DFT results

Compound; System; Method; Remark; Bulk-to-segregation-site energy difference for the solute, substitutional in bulk HfO₂ as reference (negative = exothermic segregation) [eV]
Al substituting for Hf at the (101) twin boundary in monoclinic HfO₂; Hf-site substitution at 3.4 Å from the boundary plane, charge -1, 0.82 nm² per solute atom; DFT-r2SCAN; "not checked against measurements; no finite-size charge correction"; -0.35